| Formula | System | Method | Remark | Core-level C 1s binding-energy shift (relative to C bonded to 3 C and Hf in gaseous Hf(MeCp)2Me(OMe)) [eV] |
|---|---|---|---|---|
| dehydrated a-SiO2 (strained, exposed Si sites, 1.4 free OH nm⁻²) | C atom (bonded to 3 C and Hf; one of 2 alike) of intact adsorbed Hf(MeCp)2Me(OMe), surface coverage 0.69 nm⁻² | PBEsol ΔSCF on r2SCAN+rVV10 geometries | not checked against measurements; one small patch, and a learned potential made the glass; the surface is metastable, as it has a lower form | -0.26 |